Simulation summary

formula	case	functional	remark	result
the reaction IrH(PF3)4* → Ir(PF3)4* + H* on Ir(111) precovered with 5.0 O per nm²	1.61 nm² cell	harmonic transition-state theory on r²SCAN+rVV10//rev-vdW-DF2	the same calculation in rev-vdW-DF2 missed its lab check on clean surfaces' barriers; a pose with a barely broken bond is lower; an adsorbed state may be short-lived; the saddle is mainly another motion than the bond's breaking	log10 kb (s⁻¹ per site, unit coverages) at 300 °C 7.0
decomposition of SiH3CH3* to SiH2CH3* + H* over silicon-terminated CoSi2(111) with preadsorbed cobalt (5.4 atoms/nm²)	1.12 nm² surface supercell	harmonic transition-state theory on r²SCAN+rVV10//rev-vdW-DF2	the same calculation in rev-vdW-DF2 missed its lab check on clean surfaces' barriers; may include the slab's own magnetism; the saddle has no imaginary mode on a rigid slab	log10 kb (s⁻¹ per site, unit coverages) at 300 °C 4.8
reaction Si3H8* → SiH3SiH2* + SiH3* on Ru/Si-terminated CsCl-type RuSi(110) precovered with 7.2 Cl per nm²	0.97 nm² surface supercell	harmonic transition-state theory on RPBE//rev-vdW-DF2	the surface itself rearranges; an adsorbate has partly split; the layer rearranges into a higher form than its reference, and a lower one may exist; only an estimate, as no saddle converged	log10 kb (s⁻¹ per site, unit coverages) at 300 °C 9.6
the reaction Mo(CH2CHCH2)(CO)2* → Mo(CH2CHCH2)(CO)* + CO* on Mo(111)	-	harmonic transition-state theory on optB88-vdW//rev-vdW-DF2	the same calculation in rev-vdW-DF2 missed its lab check on barriers; a lower minimum than the products' lies just after the saddle	log10 kb (s⁻¹ per site, unit coverages) at 300 °C 12.1
reaction Hf(cyclo[CCHCHCHCH])(N(CH3)2)3* → Hf(N(CH3)2)3* + cyclo[CCHCHCHCH]* on Si-terminated HfSi(210) (axes b < c < a)	-	harmonic transition-state theory on RPBE//rev-vdW-DF2	-	log10 kb (s⁻¹ per site, unit coverages) at 300 °C -2.6
the reaction Rh(chd)* → Rh(cyclo[CH2CHCHCHCHCH])* + H* on Rh(211)	chd: 1,3-cyclohexadiene	harmonic transition-state theory on rev-vdW-DF2	this method missed its lab check on barriers; an adsorbate's ring lies on the surface, and has nearly left its metal	log10 kb (s⁻¹ per site, unit coverages) at 300 °C 6.5
dissociation of adsorbed CH3OH into adsorbed CH3O and H on CH2CHCHCH2-precovered Ru(0001) (2.0 CH2CHCHCH2 per nm²)	1.02 nm² surface supercell	harmonic transition-state theory on RPBE//rev-vdW-DF2	-	log10 kb (s⁻¹ per site, unit coverages) at 300 °C 3.4
reaction HfCp2Cl2* + H* → HfCpCl2* + CpH* on Hf/N-terminated HfN(100)	-	harmonic transition-state theory on optB88-vdW//rev-vdW-DF2	the same calculation in rev-vdW-DF2 missed its lab check on barriers; only an estimate, as no saddle converged	log10 kb (s⁻¹ per site, unit coverages) at 300 °C -3.1
reaction AlH2(EtCp)* → AlH2* + (EtCp)* on Al-terminated NiAl(100)	-	harmonic transition-state theory on RPBE//rev-vdW-DF2	the barrier may be far too high, as the top wasn't joined to the reactant; no saddle, as the path falls straight to the products	log10 kb (s⁻¹ per site, unit coverages) at 300 °C 2.9; reactive sticking coefficient at 300 °C (log10) 0.0
reaction AlH2(hfac)* → AlH2* + hfac* on Al/Cu-terminated θ-CuAl2(101)	hfac: hexafluoroacetylacetonate	harmonic transition-state theory on rev-vdW-DF2	this method missed its lab check on barriers; the surface itself rearranges; the saddle has no imaginary mode on a rigid slab; the barrier may be too low, as DFT didn't follow the whole path; DFT didn't follow the whole path	log10 kb (s⁻¹ per site, unit coverages) at 300 °C 6.8